| Compound | Symmetry | Method | Inverse range of the dielectric screening [Å⁻¹] |
|---|---|---|---|
| B-type Sc2O3 | C2/m | a fit to the RPA's screening (on r2SCAN's bands) | 1.47 |
| γ-Y2Si2O7 | P21/c | a fit to the RPA's screening (on r2SCAN's bands) | 1.41 |